Computed values

With DFT (PBE), we obtain for a two-dimensional structure of VS2 in #164 (N = 2 layers) a near-Fermi-level density of states (DOS, window half-width ≈ 0.2 eV) of 0.709 states/eV per atom.
With PET-OMat-S (machine-learned potential), we obtain for W5Re2 in #12 (remark: without LO-TO splitting) a highest-frequency Γ mode without LO–TO splitting of 207 cm^-1.
With PET-OMat-S (machine-learned potential), we obtain for SnGeSi in Imm2 a formation energy per atom of 0.1 eV/atom.
With DFT (r2SCAN), we obtain for TiVO4 in #65 a near-Fermi-level density of states (DOS, window half-width ≈ 0.4 eV) of 0.378 states/eV per atom, a spin polarisation in the vicinity of the Fermi level of 99.51 % and a maximum site-projected spin moment of 1.014 Bohr magnetons.
With hybrid DFT (HSE06), we obtain for the PbS(10-10) surface in #186 (7.1-Å-thick slab) an E_vac − E_CBM of 3.9 eV. As measured, PbS (Fm-3m) has an electron affinity of 4.6 eV (300 K).
Calculations on a vanadium atom occupying a Hf lattice site in Hf2Au in #139 (1-in-18 doping, with -0.75% equibiaxial strain parallel to (001)) with AM05 (remark: doubtful: it includes the strain energy of another functional's geometry) yield a ΔE_sub of 1.3 eV.
With DFT (PBEsol), we obtain for Ni2AlAs in #26 a near-Fermi-level density of states (DOS, window half-width ≈ 0.2 eV) of 0.347 states/eV per atom, a G_H of 65.44 GPa and an isotropic Young's modulus in the Voigt–Reuss–Hill (VRH) scheme of 170.9 GPa.
Calculations on an In atom occupying a Ga lattice site (site 2 of 2) in ordered Ga0.75Al0.25As in #25 (substitution level 1/12) with DFT (PBEsol) yield an a-axis lattice constant of 4.040 Å, a unit-cell parameter b of 8.076 Å, a lattice constant c of 5.713 Å, an average distance from the dopant site to its 4 nearest neighbors of 2.596 Å and a ΔV_atom/V_atom of 1.261 %.
With revPBE, we obtain for the InSn(10-10) surface in #194 (8.0-Å-thick slab) a near-Fermi-level density of states (DOS, window half-width ≈ 0.2 eV) of 0.654 states/eV per atom.
Calculations on the (11-20) surface of Cd2SeTe in P3m1 (4.5 Å film) with PBE+D3 yield a valence band maximum below the vacuum level of 5.7 eV.
With PBE+D3(BJ), we obtain for an I atom occupying a Te lattice site in ordered SnS1.5Te0.5 in #156 (substitution level 1/4) a near-Fermi-level density of states (DOS, window half-width ≈ 0.4 eV) of 0.265 states/eV per atom.
Calculations on a Mg atom occupying an Ag lattice site (site 3 of 8) in Ag12Sn3Sb in #25 (Mg doping level: 8.33%) with r2SCAN+rVV10 yield a near-Fermi-level density of states (DOS, window half-width ≈ 0.4 eV) of 0.242 states/eV per atom.
Calculations on Na4ZrCO6 in #5 with DFT (PBE) yield a minimum atomic pair distance r_min of 1.287 Å.
With DFT (PBEsol), we obtain for a sheet of WSTe (remark: doubtful) a valence band maximum below the vacuum level of 5.7 eV.
With DFT (PBEsol), we obtain for a neutral Ca-on-Fe antisite defect in CaFeP2O7 in #2 (44-atom supercell) a calculated largest spacing between adjacent energy levels near the Fermi level of 0.698 eV and a calculated HOMO-LUMO gap of 0.357 eV.
With DFT (LDA), we obtain for the Al3P2As(11-20) surface in #156 (5.9-Å-thick slab) an E_vac − E_CBM of 5.3 eV.